Calculated properties

1. Zn3CdO4 (space group P-43m): DFT-HSE06 (remark: doubtful: it includes the strain energy of another functional's geometry) energy of mixing from ZnO and CdO in the F-43m structure 24.08 meV/atom